rev-vdW-DF2 predicts that Co(CH3C(O)CC(CH3)O)(acac)2 adsorbed on Co/Si-terminated CoSi2(110) (acac: acetylacetonate) (remark: some starts fell apart, so it may be short-lived) has a shortest Co–Si bond length between adsorbate and surface of 2.28 Å, a shortest Co(adsorbate)–Co(surface) bond length of 2.62 Å, a shortest C–Si bond length between adsorbate and surface of 1.94 Å, a shortest O–Si bond length between adsorbate and surface of 1.74 Å, a shortest C–Co bond length between adsorbate and surface of 2.15 Å and a shortest O–Co bond length between adsorbate and surface of 1.98 Å.